Na2GeSe3 (Cmc21, No. 36); r2SCAN+rVV10; formation energy per atom: -0.84 eV atom⁻¹
LiTh2N3 (Immm, No. 71); PBEsol; formation energy per atom: -1.40 eV atom⁻¹
LiCuO2 (Pnma, No. 62); r²SCAN; formation energy per atom: -1.24 eV atom⁻¹
Sc6Hf2C7 (Fm-3m); r²SCAN; formation energy per atom: -0.64 eV atom⁻¹
RbNaIn2O4 (R-3m); r²SCAN; formation energy per atom: -1.80 eV atom⁻¹
BeAl2C2 (P3m1); r²SCAN; formation energy per atom: -0.12 eV atom⁻¹
Y3Ni2CuSi5S (Pmmn, No. 59); r²SCAN; formation energy per atom: -0.96 eV atom⁻¹
TaFeRuAl (P4/nmm, No. 129); r²SCAN; formation energy per atom: -0.54 eV atom⁻¹
Ta2OsB2 (Pmmn, No. 59); PBEsol; formation energy per atom: -0.59 eV atom⁻¹
HfNb4Si2Sb (C2/m, No. 12); r²SCAN; formation energy per atom: -0.61 eV atom⁻¹
CuVO3 (C2/m, No. 12); r2SCAN+U; formation energy per atom: -1.78 eV atom⁻¹
CaMgAl2Si2N6 (Pc, No. 7); r²SCAN; formation energy per atom: -1.47 eV atom⁻¹